otherwise hydrogen-terminated Si(110) surface, band of the Si-H stretch of SiH2 bonded to C and Si (2 modes per cell) at the reacting site after the step SiH3CH3(g) → SiH2CH3* + H* (at two bonded surface atoms (bare Si and bare Si)), 1.3 nm² cell | GGA-PBEsol (remark: the product may have lower forms) | mean bond distance of the stretching bonds 1.502 Å
amorphous In-Ga-Zn oxide (In:Ga:Zn = 1:2:1), O atom (bonded to 1 In and 2 Ga at 1.86 to 2.22 Å), defect-free, quenched sample 2 | LAK on r2SCAN geometries (remark: such values missed their lab check; a learned potential made the glass) | nuclear quadrupole coupling constant C_Q of ¹⁷O 4.63 MHz
Dy-doped brookite TiO<sub>2</sub> (2 Dy on Ti sites and 1 oxygen vacancy per 16 f.u.), lowest arrangement found, stress-free | DFT-LDA (remark: the same calculation in r2SCAN+rVV10 missed its lab check; the rutile cell is partly reconstructed; the rutile cell can't hold a distortion that may lower it; the brookite cell is partly reconstructed; these methods wrongly put other TiO2 phases below rutile; the brookite cell's phonons weren't tested) | ΔE vs. rutile -37.7 meV per formula unit
amorphous Ga-Zn oxide (Ga:Zn = 5:1), Ga atom (with a share of the trapped electrons; neighbours O at 1.94, 1.96, 1.96 and 1.98 Å; nearest metal Ga at 2.58 Å; 1.76 Å from the defect) at an O vacancy (charge 0; the missing O was bonded to 2 Ga and 1 Zn; nearest metals Ga at 1.6 Å, Ga at 1.8 Å, Zn at 2.5 Å, Ga at 3.0 Å and Ga at 3.3 Å) | HSE06 ΔSCF on r2SCAN geometries (remark: not checked against measurements; a learned potential made the glass) | gallium 2p core-level binding energy minus its mean value in the film without defects -0.34 eV
amorphous oxide with a metal composition of In:Ga:Zn = 3:1:1, In atom (bonded to 5 O; 3.55 Å from the defect) at an O vacancy holding two H (charge 0; as two H on metals; the missing O was bonded to 2 In and 2 Zn; nearest metals Zn at 1.9 Å, In at 2.2 Å, Zn at 2.5 Å, In at 2.5 Å and Zn at 3.0 Å) | HSE06 on r2SCAN geometries (remark: such values missed their lab check, which had only other elements; a learned potential made the glass) | nuclear quadrupole interaction constant C_Q(¹¹⁵In) 152 MHz
clean TiN(100) surface, reaction HfCp2Cl2 → C10H9Cl2Hf* + H* (by C-H scission, with the H going to the surface's N; HfCp2Cl2 = dichlorobis(cyclopentadienyl)hafnium), 1.16 nm² cell, gas at 10 Pa | transition-state theory on optB88-vdW//r2SCAN+rVV10 (remark: r2SCAN+rVV10 missed its lab check on sticking probabilities; the product can fall back, so it assumes a further step that takes 1 s; with estimated vibrations) | base-10 logarithm of the per-site net rate in s⁻¹ at 150 °C, assuming no competing reactions -7.3 | base-10 logarithm of the per-site net rate in s⁻¹ at 250 °C, assuming no competing reactions -7.9 | base-10 logarithm of the per-site net rate in s⁻¹ at 350 °C, assuming no competing reactions -8.8 | base-10 logarithm of the per-site net rate in s⁻¹ at 450 °C, assuming no competing reactions -9.4
tungsten (Im-3m, no. 229), Al_W at the 71° mixed 1/2⟨111⟩ dislocation, Burgers vector 1/2⟨111⟩, line along ⟨111⟩, glide plane (110), one defect per 8.2 Å of line | GGA-PBEsol | distance between Al and its closest neighboring atom at the core 2.49 Å | Löwdin charge on Al at the dislocation core -0.57 e | core-centre distance of the minimum-energy site 1.3 Å | Voronoi excess volume of its most favourable core site before segregation -3.1 %
N_O defect in a-Ga-Zn-O (Ga/Zn = 1/5), at an O site originally bonded to Ga at 1.82 Å, Zn at 1.94 Å, Zn at 2.07 Å, Zn at 2.11 Å | HSE06 (relaxed in HSE06) (remark: a learned potential made the glass; not checked against measurements, and a related check on crystals missed; one site in one model; includes a lasting rearrangement of the glass) | charge-state transition level (+/0) under the CBM 0.69 eV | charge-state transition level (0/-) under the CBM 1.13 eV | charge-state transition level (+/-) referenced to the VBM 1.68 eV | charge-state transition level (+/0) referenced to the VBM 1.90 eV | charge-state transition level (0/-) referenced to the VBM 1.45 eV
F_O in amorphous In-Ga-Zn-O (In:Ga:Zn = 5:1:3), at an O site originally bonded to Zn at 2.10 Å, In at 2.10 Å, In at 2.12 Å, In at 2.33 Å | HSE06 (relaxed in HSE06) (remark: a learned potential made the glass; not checked against measurements; one site in one model; the ion has left its site, so it's more like an interstitial near a neutral vacancy) | charge-state transition level (+/-) under the CBM -0.77 eV
(2×2)-O_hcp/Ru(0001) at θ_O = 0.25, Si atom (bonded to H and 3 N) of intact adsorbed SiH(NMe2)3, coverage 0.99 per nm² | r2SCAN ΔSCF on r2SCAN+rVV10 geometries (remark: not checked against measurements; at best metastable, as a reacted form is lower) | core-level Si 2p3/2 binding-energy shift (relative to Si bonded to H and 3 N in gaseous SiH(NMe2)3, after adding the adsorbate-free surface's work function) 0.45 eV | initial-state part of the Si 2p3/2 shift (relative to Si bonded to H and 3 N in gaseous SiH(NMe2)3, after adding the adsorbate-free surface's work function) 2.83 eV | final-state (screening) part of the Si 2p3/2 shift (relative to Si bonded to H and 3 N in gaseous SiH(NMe2)3, after adding the adsorbate-free surface's work function) -2.38 eV
rutile-type TiO<sub>2</sub> with 4 Ge substituted for Ti per 8 formula units, one quasi-random cell, stress-free, space group Cm, the ideal rutile cell's axes a ≤ b, single domain at 0 K and fixed strain | r2SCAN+rVV10 with PBEsol's Born charges and ε∞ (remark: this method missed its lab check; the cell is polar, so this may be a frozen ferroelectric's response; undoped rutile TiO2 comes out much too soft) | smallest principal static dielectric constant ε<sub>s</sub>,min 36.1 | principal static dielectric constant ε<sub>2</sub> (ε<sub>1</sub> ≤ ε<sub>2</sub> ≤ ε<sub>3</sub>) 39.8 | largest principal zero-frequency dielectric constant 93.5
P21/c ZrO<sub>2</sub> with 6.25% of the cations replaced by Mg, charge-balanced by O vacancies at 3.12% site concentration, clamped to the polar phase's (111) plane at +2% biaxial strain, in its own lowest orientation, one quasi-random Zr30Mg2O62 cell | r²SCAN (remark: not checked against measurements) | smallest of the three pseudocubic lattice parameters 4.998 Å | intermediate pseudocubic lattice parameter 5.172 Å | longest cell edge in the pseudocubic setting 5.319 Å
SiHN(C(CH<sub>3</sub>)(NCH<sub>3</sub>))(CH<sub>3</sub>)* → Me-amd* + SiH* on the Ni/Si-terminated NiSi(111) surface, Me-amd: N,N'-dimethylacetamidinate | RPBE//rev-vdW-DF2 (remark: not checked against measurements; the surface itself rearranges) | energy of reaction with all species adsorbed separately -1.07 eV
amorphous InGaZnO4 with 6.9 OH per nm², reaction O-H* + Hf(NMe2)4 → O-Hf(NMe2)3* + HNMe2 (Hf(NMe2)4 = tetrakis(dimethylamido)hafnium) at a full inhibitor layer of butanethiol (bound by BuSH + OH* → C4H9S* + H2O; 5.2 per nm²), less one molecule per cell,, 1.16 nm² cell | r2SCAN+rVV10 (remark: not checked against measurements; a surface atom is drawn up, over an unknown barrier; one patch of a glass that a learned potential made; the slab has a lower form) | energy of the adsorbed products relative to the separated reactants 0.08 eV | reaction energy between isolated reactants and isolated products -0.07 eV
bare Rh(111), Si atom (in C4H13NSi2; bonded to N and C, and to 3 Rh of the surface) of reacted SiMe3(NHSiMe3) (split into C4H13NSi2 (on Rh) and 2 × CH3 (on Rh)), coverage 1.01 per nm² | RPBE ΔSCF on r2SCAN+rVV10 geometries (remark: its lab check passed, but had no case like this; other products may be lower) | Si 2p3/2 XPS peak position on a Fermi-referenced binding-energy scale calibrated with one measured line 100.04 eV
amorphous SiO<sub>2</sub> surface bearing 4.1 OH groups per nm², reaction OH* + phenol → OPh* + H2O, 1.45 nm² cell, gas at 10 Pa | transition-state theory on ωB97M-V//r2SCAN+rVV10 (remark: r2SCAN+rVV10 missed its lab check on sticking probabilities; one patch of a glass that a learned potential made; the adsorbed and transition states count from slightly different forms of the surface; the slab has a lower form) | Arrhenius activation energy for reaction from the adsorbed state (250 °C) 1.47 eV | log10 of the forward rate constant from the adsorbed state (s⁻¹) at 250 °C -0.9
sapphire (alumina), carbon atom occupying an aluminum lattice site (C<sub>Al</sub>), charge -1, atom: O with 1 C at 1.50 Å and 3 Al at 1.94 to 2.12 Å, 1.5 Å from the defect | HSE06 ΔSCF on r2SCAN geometries (remark: such values missed their lab check) | O 1s core-level shift (CLS) referenced to the ideal bulk crystal 0.50 eV
ruthenium monosilicide (Pm-3m, no. 221), isolated [110] nanowire with a diameter of 0.78 nm, made, 16 atoms per repeat, as Ru8Si8 | r²SCAN | proportion of bulk bonds up to 3.03 Å long missing from the unrelaxed as-cut structure 34 % | fraction of atoms with CN < CN_bulk in the ideal bulk-truncated structure 88 %
CO adsorbed on the clean m-HfO<sub>2</sub>(-111) surface, coverage 0.76 per nm², intact | RPBE-D3//r2SCAN+rVV10 | energy of adsorption, negative when adsorption is favorable -0.43 eV
substitutional Si at the Ir site of the Σ5 (310)[001] symmetric tilt grain boundary in CsCl-type IrAl, one solute atom per 0.85 nm² | GGA-PBEsol (remark: not checked against measurements) | ΔW<sub>sep</sub> per solute atom (Rice-Wang), solute at the most stable site of either fracture surface, negative for embrittlement -1.21 eV
rutile TiO2 with 1 Zr for Ti in 8 formula units, (110) film clamped to the lattice of RuO2, space group P1 | DD-PBE0 on r2SCAN+rVV10 geometries (remark: not checked against measurements; functionals give different space groups; for one orientation of the dopants) | theoretical bandgap energy 3.2 eV
Al<sub>3</sub>Ir (P6<sub>3</sub>/mmc, no. 194) | r2SCAN + Boltzmann transport with electron-phonon scattering (remark: this method missed its lab check on Hall coefficients for a constant mean free path) | ordinary R<sub>H</sub> at 295 K (H ∥ a, low-field limit, negative if electron-like) 22.9 ×10⁻¹⁰ m³/C | low-field ordinary Hall coefficient R<sub>H</sub> at 295 K for B ∥ c 33.0 ×10⁻¹⁰ m³/C | orientationally averaged weak-field ordinary Hall coefficient at 295 K 26.3 ×10⁻¹⁰ m³/C | phonon-limited Hall mobility at 295 K from direction-averaged transport coefficients 100 cm² V⁻¹ s⁻¹
an isolated pair of neutral Si and Sc atoms, lowest electronic state found | scalar-relativistic r2SCAN | HOMO eigenvalue at an interatomic distance of 1.6 Å -3.54 eV | HOMO eigenvalue at an interatomic distance of 1.8 Å -3.95 eV | HOMO eigenvalue at an interatomic distance of 2 Å -3.87 eV | HOMO eigenvalue at an interatomic distance of 2.2 Å -4.19 eV
CF<sub>4</sub> on an unpassivated rutile TiO<sub>2</sub>(110) surface, coverage 0.87 per nm², intact | rev-vdW-DF2//r2SCAN+rVV10 (remark: not checked against measurements; depends on the slab's thickness) | energy of adsorption, negative when adsorption is favorable -0.28 eV
CH<sub>3</sub>F on (2×1) Si<sub>0.5</sub>Ge<sub>0.5</sub>(100) with the dimer dangling bonds saturated by hydrogen, one H per dimer atom, coverage 0.82 per nm², intact | rev-vdW-DF2//r2SCAN+rVV10 (remark: not checked against measurements; one random arrangement of the alloy) | energy of adsorption, negative when adsorption is favorable -0.22 eV
the gas-phase dissociation Sb(NMe2)3 → Sb(NMe2)2 + NMe2 | PBE0-D3(BJ)//ωB97X-D3(BJ) (remark: not checked against measurements) | BDE(0 K) 2.21 eV
O on C's site in a stack of amorphous HfO2 between Ti3AlC(001) electrodes, 2.0 Å inside the electrode from interface 1, at a site bonded to 6 Ti, 7.2×10¹³ per cm² | HSE (remark: one site in one model; run without spin; not checked against measurements) | formation energy at the electrode's Fermi level (against O2 molecules and graphite) -2.86 eV
HCO* on Mo(110) with C5H5 preadsorbed at 2.3 nm⁻², 1.75 nm² cell | optB88-vdW//rev-vdW-DF2 (remark: the same calculation in rev-vdW-DF2 missed its lab check on clean surfaces) | E<sub>f</sub> [CH<sub>4</sub>(g)/H<sub>2</sub>O(g)/H<sub>2</sub>(g) reference] 0.24 eV
Al(CH2CHCH2)(C2H5)2 adsorbed on Al/Co-terminated CoAl(110) | rev-vdW-DF2 (remark: a bond is so stretched that an adsorbate may be little more than its pieces) | minimum bond length from adsorbed-species aluminum to surface cobalt 2.39 Å | nearest-neighbour distance from adsorbate Al to surface Al 2.94 Å | minimum bond length from adsorbed-species carbon to surface cobalt 2.06 Å | d_Al–C of the adsorbed species 2.02 Å | longest intra-adsorbate C-C bond length 1.53 Å
AlH<sub>2</sub>⁻ + NH<sub>3</sub>⁺ ion-pair channel of gas-phase AlH<sub>2</sub>(NH<sub>3</sub>) under electron impact | r2SCAN-D4//ωB97X-D3(BJ) (remark: not checked against measurements) | thermochemical threshold at 0 K 10.03 eV
the reaction CHCHCHC* → CHCHCH* + C* on Si-terminated tetragonal MoSi2(112) | harmonic transition-state theory on r2SCAN+rVV10//rev-vdW-DF2 (remark: the same calculation in rev-vdW-DF2 missed its lab check on barriers) | log10 of the forward rate coefficient in s⁻¹ at 200 °C -7.2 | log10 of the forward rate coefficient in s⁻¹ at 300 °C -3.6 | log10 of the forward rate coefficient in s⁻¹ at 400 °C -1.2
reaction Ir(C2H4)2(acac)* → Ir(C2H4)(acac)* + C2H4* on Ir(211), acac: acetylacetonate | optB88-vdW//rev-vdW-DF2 (remark: the same calculation in rev-vdW-DF2 missed its lab check; it probably has a faster way to split; DFT didn't follow the whole path) | E<sub>a</sub> from the adsorbed reactant 0.14 eV | transition-state energy relative to the gas-phase reactant -2.95 eV